{"compound": "URb3Sb3Se8", "space_group": "R-3m", "method": "r2SCAN+rVV10 shifted to the HSE06 gap", "calculated absorption threshold measured from the band-gap energy [eV]": 0.77, "direct optical absorption onset E_onset at 10 μm⁻¹ [eV]": 2.90, "direct optical absorption coefficient α at λ = 589 nm [per μm]": 0.33, "theoretical maximum power conversion efficiency of a 0.5 μm thick solar cell from direct absorption [%]": 12.7}
{"compound": "AlBa2LiS4", "space_group": "P21/m", "method": "r2SCAN+rVV10", "calculated hydrostatic deformation potential of the lowest direct gap (dE/d ln V) [eV]": 3.85, "hydrostatic bulk modulus [GPa]": 47.7}
{"compound": "AuLa2Te", "space_group": "Cmcm", "method": "r2SCAN+rVV10", "reflectance dip wavelength [nm]": 450, "minimum reflectance of the dip [%]": 22}
{"compound": "BiAgCa2Se4", "space_group": "P2/m", "method": "r2SCAN+rVV10", "bulk-to-shear modulus ratio": 2.08, "longitudinal sound velocity [km/s]": 4.06, "transverse wave speed c_T [km/s]": 2.20, "mean sound speed [km/s]": 2.45, "Debye characteristic temperature [K]": 248, "minimum lattice contribution to the thermal conductivity [W m⁻¹ K⁻¹]": 0.54}